DFT results

GGA-PBEsol run on Ni2AlFe (space group P4/mmm), +3% uniaxial strain along [001] finished: magnetic moment per atom = 0.85 μB per atom
HSE06@PBE run on GeSiO4 (space group Cmmm), -1.6% uniaxial strain along [100] finished: calculated direct gap E_g,dir = 5.138 eV
DFT-LDA run on ordered W0.5Mo0.5Se2, nanosheet, +1.5% biaxial strain in its plane finished: ionization energy = 5.54 eV
RPBE run on FePtPd6 (space group P4/mmm) finished: calculated band gap = 0.00 eV